When Rb7NaSi8 in Pa-3 (at 300 K) is calculated with DFT-r2SCAN, the κ$_{lat}$ is 0.29 W/m·K, the lattice contribution to thermal conductivity in the isotopically pure limit is 0.29 W/m·K, the polycrystalline lattice thermal conductivity (100 nm grain size) is 0.27 W/m·K, the lattice contribution to the thermal diffusivity is 0.27 mm²/s, the C$_{V}$ per unit volume is 1.10 MJ/(m³ K) and the heat-capacity-weighted anharmonic linewidth (% of frequency) is 5.5.